Computed values

rhombohedral Zr3TaC2N2 (R-3m), ε_biax = +2% in the (0001) plane, all other strains zero | mTASK | D(E) averaged from about 0.2 eV below to about 0.2 eV above EF 0.275 states/eV per atom
C14H14N4O6 (P-1), -2.4% uniaxial strain along [010] | r²SCAN+D3(BJ) | energy relative to the unstrained structure 0.276 meV/atom | uniaxial stress (tension positive) -0.393 GPa